Computed values

CoCu<sub>2</sub>Ti<sub>4</sub> (No. 166) | DFT-r2SCAN | E<sub>form</sub> 0.09 eV atom⁻¹
IrAl<sub>2</sub> (No. 225), +2% uniaxial strain along [111], other dimensions held | DFT-HSE06 | calculated energy band gap 0.00 eV